Task: estimate the r2SCAN+rVV10 result for a surface Si atom (bonded to 3 Si, and to Ta of the adsorbate; 0.3 Å below the adsorbate-free surface's top heavy atom) beside intact adsorbed TaF5 on clean Si(100)-p(2×2) with buckled dimers (at a coverage of 0.85/nm²) (remark: partly dissociated, with a bond stretched by over 18%).
Answer: shortest bond length Si-Si 2.34 Å, longest bond length Si-Si 2.37 Å and bond length Si-Ta (to the adsorbate) 2.70 Å